hexagonal CoMg4Y9 (#194) | r2SCAN | bandwidth of hyperbolic dispersion 0.00 eV | chroma √(a*² + b*²) 1 | CIELAB lightness 79.4 | a* 0.00 | yellowness (b*) 1 | minimum plasma frequency over polarization directions 1.16 eV
NdMgNi4 (F-43m) | r2SCAN | cell volume per atom 14.4 Å³ per atom
MnP-type PtGe (Pnma), spin-orbit: if heavy | the Boltzmann equation for a metal (r2SCAN, scaled by Ziman's formula, with PBEsol's spin-orbit correction) | electrical resistivity due to phonon scattering at 77 K in the Ziman approximation, using r2SCAN with any correction for spin-orbit interaction 5.61 micro-ohm cm
Y3Al4 (Immm) | r2SCAN | E_form -0.50 eV atom⁻¹
heazlewoodite (Ni3S2), (10-14) slab, without spin polarization | r2SCAN | surface energy σ 1.07 J m-2
orthorhombic Au3Ca2Y (#63) | r2SCAN+rVV10 | magnetization M 0.00 Bohr magnetons per atom
YHf3Ir2 (Fmm2) | r2SCAN | modulus of rigidity (G) 39 GPa | Young's modulus E 106 GPa
La2AlTe (Cmcm), temperature: 300, mass of: Al, mass: 128.0 | Boltzmann equation in r2SCAN, with Al's mass set to 128 | mean relative phonon linewidth at 300 K (BTE, r2SCAN, one element's mass changed) 1.00 % | relative coherence contribution to the lattice thermal conductivity at 300 K (BTE, r2SCAN, one element's mass changed) 2.00 % | r2SCAN BTE 4ph share of heat-carrying phonon scattering at T = 300 K with mass substitution on one element 15.0 % | Λ_50 at 300 K (phonon BTE, r2SCAN, mass of one element changed) 26.5 nm
Zr2CoSi2 (C2/m) | r2SCAN | modulus of rigidity (G) 106 GPa | Young's modulus E 261 GPa
monoclinic Sc3Se2Te2(101) surface (#12) | r2SCAN | E_vac − E_F 3.87 eV
monoclinic C3Nb2Ti2 (#12) | r2SCAN | incompressibility 220 GPa
rhombohedral AlAu6Mg8 (#148) | r2SCAN, with independent particles | film extinction coefficient at 193 nm 1.39 | index of refraction of the film at 193 nm 0.77 | thickness for OD 3 at 193 nm 83 nm